First-principles data

Calculations on SnMo6S8 (space group R-3) with PBEsol yield a London penetration depth without defects of 147 nm, a coherence length without defects of 14 nm and a spread of the superconducting gap over the Fermi surface of 14 %.